Crystal  Symmetry  Case  Theory  Remark  Result
V2MnBr6  C2/m  sheet, 2 layers  HSE12  not the ground state  theoretical electronic band gap 4.28 eV
P₈SiSn₃Zn₄  C2  -  DFT-HSE06  -  density ρ 4.256 g cm⁻³; mean nearest-neighbour distance 2.364 Å; unit-cell parameter a 7.915 Å; unit cell dimension b 11.12 Å; lattice parameter c 7.919 Å; ∠(a, c) of the conventional cell 90.00 °
AlGaNP  Pmn2₁  -  mBEEF  doubtful: it includes the strain energy of another functional's geometry  ΔEf -0.54 eV/atom
IrLuSn(101̄0) surface  P6̄2m  12.9-Å-thick slab  DFT-r2SCAN  -  workfunction 3.82 eV